DFT results

We ran r²SCAN on HSE06 geometries on the (O_{i}–O_{i}) defect complex in bixbyite diindium trioxide (charge +1, spin 1/2, about C1 symmetry, nucleus: In with 6 O at 2.13 to 2.24 Å, 4.89 Å from the atom with the most spin) (remark: the isotropic part lacks core polarization) and found that its isotropic ¹¹⁵In hyperfine coupling a is -7.26 MHz and its axial ¹¹⁵In hyperfine coupling b (A∥ = a + 2b) is 0.70 MHz.
When the (Li_{Zn}–V_{O}) defect complex in monoclinic indium gallium zinc oxide (P2/m) (Ga and Zn ordered in rows, charge 0, spin 1/2, on the O site with 3 In and 1 Zn at a mean 2.12 Å, about Cs symmetry, nucleus: In with 6 O at 2.14 to 2.21 Å, 5.79 Å from the atom with the most spin) is calculated with HSE06 hybrid DFT (remark: this charge is never the stable one; the isotropic part lacks core polarization), the isotropic ¹¹⁵In hyperfine coupling a is 52.1 MHz and the axial ¹¹⁵In hyperfine coupling b (A∥ = a + 2b) is 0.48 MHz.